Calculated properties

crystal	symmetry	theory	volume [Å³ per atom]
ordered MgSe<sub>0.5</sub>Te<sub>0.5</sub>	R3m	rMS-RPBEl	31.0